Calculated properties

Calculations on SrPb4Se2S3 [Immm] with LDA (remark: doubtful: it includes the strain energy of another functional's geometry) yield an enthalpy of mixing ΔH$_{mix}$ from the Immm end members SrPb$_4$Se$_5$ and SrPb$_4$S$_5$ of 15.56 meV per atom.